Computed values

HSE12s gives the (11-20) face of rhombohedral MoZnF6 [R-3, rhombohedral] (5.2 Å thick) a valence band maximum below the vacuum level of 8.19 eV.